| Compound | Case | Theory | Remark | Nearest-neighbor distance from adsorbate Mo to surface Mo [angstrom] | Shortest Cl–Mo bond length between adsorbate and surface [angstrom] | Shortest O–Mo bond length between adsorbate and surface [angstrom] | Longest Mo-Cl bond length in the adsorbate [angstrom] | Longest Mo-O bond length in the adsorbate [angstrom] |
|---|---|---|---|---|---|---|---|---|
| MoO2Cl2 adsorbed on Mo(110) precovered with 3.6 C2H5 per nm² | 1.12 nm² cell | rev-vdW-DF2 | it may split as it lands | 2.35 | 2.61 | 2.10 | 2.69 | 2.06 |